{"formula": "melt-quenched amorphous InGaZnO4 (quench rate 3 K/ps)", "case": "Ga atom (bonded to 5 O; 2.52 Å from the defect) at interstitial H (charge +1; as a hydroxyl; nearest metals Ga at 2.5 Å, Zn at 2.7 Å, Zn at 2.7 Å, In at 2.8 Å and Zn at 2.8 Å)", "xc": "r2SCAN", "remark": "not checked against measurements; a learned potential made the glass; without the cell's charged background, about 0.2 eV higher per unit of positive charge; with the core hole its sign may differ", "Ga 1s binding energy shift without final-state effects, relative to the Ga average in the defect-free film [eV]": 0.10, "initial-state chemical shift of the Ga 1s XPS binding energy from the same atom's defect-free value [eV]": 0.23}